Simulation summary

Calculations on rhombohedral LaRh2CoGa4 (R-3m) with N12 yield a D(E) averaged from about 0.4 eV below to about 0.4 eV above EF of 0.510 states/eV per atom.
Calculations on tetragonal PtNiSn2 (P4mm) with DFT (r2SCAN) yield a D(E) averaged from about 0.4 eV below to about 0.4 eV above EF of 0.348 states/eV per atom.
Calculations on tetragonal PtCo2RuAl4 (I4/mmm) with DFT-PBEsol yield a D(E) averaged from about 0.4 eV below to about 0.4 eV above EF of 0.354 states/eV per atom, a spin polarization near the Fermi level of 1.68 % and a highest spin moment of any atom of 0.125 μB.
With r2SCAN+SOC, we obtain for alpha-TiCu4 a D(E) averaged from about 0.4 eV below to about 0.4 eV above EF of 0.534 states/eV per atom.
With hybrid DFT (HSE06), we obtain for Th3P4-type Pa3As4 a D(E) averaged from about 0.4 eV below to about 0.4 eV above EF of 0.982 states/eV per atom.
Calculations on aluminum-site gallium (5-fold site) in orthorhombic Ba2MgAl3Ge4 (C222) (1/9 substitution) with DFT (r2SCAN) yield a D(E) averaged from about 0.4 eV below to about 0.4 eV above EF of 0.268 states/eV per atom.
With PBEsol+SOC, we obtain for monoclinic ZrTiVSe6 (Cm) a D(E) averaged from about 0.4 eV below to about 0.4 eV above EF of 0.500 states/eV per atom, a highest spin moment of any atom of 1.113 μB and a largest absolute orbital contribution to an atom's magnetic moment of 0.030 μB.
With DFT (r2SCAN), we obtain for aluminum-site boron (site 3 of 3) in monoclinic Ga5Al3N6P2 (Cm) (1/6 substitution) a D(E) averaged from about 0.4 eV below to about 0.4 eV above EF of 0.030 states/eV per atom.
Calculations on orthorhombic Sr4Ag2Cu2BiAs3 (Imm2) with DFT (r2SCAN) yield a D(E) averaged from about 0.4 eV below to about 0.4 eV above EF of 0.098 states/eV per atom and a ΔH_mix relative to Sr2AgCuAs2 (P-6m2) and Sr2AgCuBi2 (P-6m2) of 36.71 meV/atom.
With DFT (r2SCAN), we obtain for antimony-site tin (site 3 of 3) in tetragonal Y2ZnSb4 (P-4m2) (1/16 substitution) a D(E) averaged from about 0.4 eV below to about 0.4 eV above EF of 0.317 states/eV per atom.
With hybrid DFT (HSE06), we obtain for chromium-site copper in C15 NbCr2 (Fd-3m) (1/16 substitution) (remark: doubtful: the average over energy may be far from the value at the Fermi level itself, and can even change the other way) a D(E) averaged from about 0.4 eV below to about 0.4 eV above EF of 0.579 states/eV per atom.
Calculations on aluminum-site gold in 211 MAX phase Nb2AlC (1/8 substitution) with DFT-PBEsol yield a D(E) averaged from about 0.4 eV below to about 0.4 eV above EF of 0.408 states/eV per atom.
Calculations on arsenic-site magnesium in famatinite-type Cu3AsSe4 (1/4 substitution) with DFT-PBEsol yield a D(E) averaged from about 0.4 eV below to about 0.4 eV above EF of 0.486 states/eV per atom.
With r2SCAN+SOC, we obtain for P substituting for Se in CuAl2Se4 (P-42m) (1 in 16) a D(E) averaged from about 0.4 eV below to about 0.4 eV above EF of 0.438 states/eV per atom.
With DFT-PBEsol, we obtain for a neutral Ga-on-Sr antisite in SrRhAuGa2 (P4/nmm) (30-atom cell) a D(E) averaged from about 0.4 eV below to about 0.4 eV above EF of 0.426 states/eV per atom.
Calculations on platinum-site gallium (4-fold site) in tetragonal La2IrPt3Si4 (P-4m2) (1/12 substitution) with DFT (r2SCAN) yield a D(E) averaged from about 0.4 eV below to about 0.4 eV above EF of 0.440 states/eV per atom.